Simulation summary

Formula, Symmetry, System, Theory, Result
BaCaAg2As2, P-3m1, -, PBEsol, bulk modulus B 57 GPa
CoIrPt4, Cmmm, -, LAK, DOS near E_F (about ±0.2 eV) 0.867 states/eV per atom; spin polarization near the Fermi level -9.32 %; maximum spin magnetic moment on a single atom 2.428 μ_B
Ag5Al2, I4/mmm, at 7.5 GPa, MS0, DOS near E_F (about ±0.2 eV) 0.216 states/eV per atom
Ta4Pd3Pt, Fmm2, -, AM05, DOS near E_F (about ±0.2 eV) 0.951 states/eV per atom